r2SCAN-D4//ωB97X-D3(BJ) predicts that the gas-phase reaction Al(CH3)3 + cyclo[CH2SiH2CH2SiH2] → Al(CH2SiH2CH2SiH2CH3)(CH3)2 (second reactant: a molecular model of a carbosilane ring of two Si; surface modeled: a low-k organosilicate) (remark: not checked against measurements; the new group bends back onto the metal, which a surface may not allow) has a reaction enthalpy at 298 K of -119.1 kJ/mol.

ωB97M-V//PBE0-D3(BJ) predicts that the gas-phase reaction Rh(C5Me5)(CO)2 + H2 → RhH(CO)2 + C5Me5H (remark: not checked against measurements) has a reaction enthalpy at 298 K of 172.9 kJ/mol, a Gibbs energy of reaction at 298 K and 1 bar of 149 kJ/mol, a Gibbs energy of reaction at 500 K and 1 bar of 133 kJ/mol and a Gibbs energy of reaction at 700 K and 1 bar of 117 kJ/mol.

RPBE//PBE0-D3(BJ) gives the gas-phase reaction Si3H8 → SiH3SiHSiH3 + H (remark: not checked against measurements) a reaction enthalpy at 298 K of 332.3 kJ/mol.

ωB97M-V//ωB97X-D3(BJ) predicts that the gas-phase abstraction IrCl(CO)3 + H → Ir(CO)3 + HCl (remark: this method missed its lab check on transition metals' reaction enthalpies; strong spin-orbit coupling is left out) has a reaction enthalpy at 298 K of -40.1 kJ/mol, a Gibbs energy of reaction at 100 °C and 1 bar of -57.8 kJ/mol, a Gibbs energy of reaction at 200 °C and 1 bar of -62.6 kJ/mol, a Gibbs energy of reaction at 300 °C and 1 bar of -67.2 kJ/mol and a Gibbs energy of reaction at 400 °C and 1 bar of -71.6 kJ/mol.

PBE0-D3(BJ) gives the gas-phase reaction SiPh(OMe)3 + NH3 → SiPh(NH2)(OMe)2 + MeOH (remark: not checked against measurements) a reaction enthalpy at 298 K of 43.0 kJ/mol and a reaction entropy at 298 K and 1 bar of 28 J/(mol K).

ωB97M(2)//PBE0-D3(BJ) predicts that the gas-phase reaction NbHF4 → NbF3 + HF (remark: not checked against measurements; a ground state's spin is unsure) has a reaction enthalpy at 298 K of 222.2 kJ/mol.

ωB97M(2)//PBE0-D3(BJ) gives the gas-phase reaction cyclo[CH2CH2CH2CH2CHCH] → cyclo[CCHCH2CH2CH2CH] + H2 (remark: not checked against measurements) a reaction enthalpy at 298 K of 300.3 kJ/mol.

ωB97M-V//ωB97X-D3(BJ) predicts that the gas-phase formation of Ta(NH₂NH)Br₄ and HBr from TaBr₅ and N₂H₄ by protonolysis (remark: this method missed its lab check on transition metals' reaction enthalpies) has a reaction enthalpy at 298 K of -39.7 kJ/mol, a Gibbs energy of reaction at 100 °C and 1 bar of -32.6 kJ/mol, a Gibbs energy of reaction at 200 °C and 1 bar of -31.2 kJ/mol, a Gibbs energy of reaction at 300 °C and 1 bar of -30.1 kJ/mol and a Gibbs energy of reaction at 400 °C and 1 bar of -29.1 kJ/mol.

ωB97M-V//ωB97X-D3(BJ) predicts that the formation of SiCl₃ and HCl from SiCl₄ and a free H atom via gas-phase abstraction has a reaction enthalpy at 298 K of 33.0 kJ/mol, a Gibbs energy of reaction at 100 °C and 1 bar of 10.3 kJ/mol, a Gibbs energy of reaction at 200 °C and 1 bar of 4.5 kJ/mol, a Gibbs energy of reaction at 300 °C and 1 bar of -1.0 kJ/mol and a Gibbs energy of reaction at 400 °C and 1 bar of -6.2 kJ/mol.

PBE0-D3(BJ) predicts that the gas-phase reaction TaF5 + H2O → TaF4(OH) + HF (remark: not checked against measurements) has a reaction enthalpy at 298 K of 23.6 kJ/mol and a reaction entropy at 298 K and 1 bar of 7 J/(mol K).

CCSD(T)//PBE0-D3(BJ) gives the gas-phase reaction MoO2F2 → MoOF2 + O (remark: not checked against measurements) a reaction enthalpy at 298 K of 614.4 kJ/mol.

PBE0-D3(BJ) predicts that the gas-phase reaction Rh(acac)3 + H2O → Rh(OH)(acac)2 + Hacac (acac: acetylacetonato) (remark: not checked against measurements) has a reaction enthalpy at 298 K of 158.2 kJ/mol and a reaction entropy at 298 K and 1 bar of 77 J/(mol K).

ωB97M-V//ωB97X-D3(BJ) gives the gas-phase ligand exchange Ru(C2H5)Cp(CO)2 + Si2H6 → RuHCp(CO)2 + CH3CH2SiH2SiH3 (remark: not checked against measurements) a reaction enthalpy at 298 K of -63.2 kJ/mol, a Gibbs energy of reaction at 100 °C and 1 bar of -72.6 kJ/mol, a Gibbs energy of reaction at 200 °C and 1 bar of -74.9 kJ/mol, a Gibbs energy of reaction at 300 °C and 1 bar of -77.1 kJ/mol and a Gibbs energy of reaction at 400 °C and 1 bar of -79.3 kJ/mol.

r2SCAN-D4//ωB97X-D3(BJ) predicts that the gas-phase protolysis SiHCl3 + (CH3)3CNH2 → SiCl3NHC(CH3)3 + H2 has a reaction enthalpy at 298 K of -68.6 kJ/mol.

PW6B95-D3(BJ)//ωB97X-D3(BJ) predicts that the gas-phase protolysis Ru(C2H5)Cp(CO)2 + CH3OH → Ru(CH3O)Cp(CO)2 + C2H6 (remark: the same calculation in ωB97M-V missed its lab check on transition metals' reaction enthalpies) has a reaction enthalpy at 298 K of 6.2 kJ/mol.

PW6B95-D3(BJ)//ωB97X-D3(BJ) predicts that the gas-phase protolysis Ru(C2H5)Cp(CO)2 + HI → RuCpI(CO)2 + C2H6 (remark: the same calculation in ωB97M-V missed its lab check on transition metals' reaction enthalpies) has a reaction enthalpy at 298 K of -149.9 kJ/mol.